Computed values

Crystal  Theory  Remark  Result
hexagonal HfB<sub>2</sub> (0001)/hexagonal AlN (0001)B, coincidence cell 2  r2SCAN+rVV10  this method failed a lab check: work of separation  work of separation 4.72 J/m²
Fm-3m Li2O(111) on 4H SiC(11-20)  r2SCAN+rVV10 with HSE06 band edges  -  valence offset (film less substrate) -1.08 eV; conduction offset (film less substrate) 2.44 eV
SiO<sub>2</sub> (001) [P4<sub>1</sub>2<sub>1</sub>2]/rhombohedral Bi<sub>2</sub>Se<sub>3</sub> (0001)  r2SCAN+rVV10  -  work of separation 0.227 J/m²; shortest distance across 2.12 Å; interface dipole 0.610 eV
film of Yb<sub>3</sub>Si<sub>5</sub> on GaP (100)  r2SCAN with HSE06 band edges  this method failed a lab check: a barrier's change between two contacts on one III–V crystal; this method failed a lab check: a barrier's change between two nitrides or other such compounds on Si or Ge  electron barrier 0.823 eV; hole barrier 1.41 eV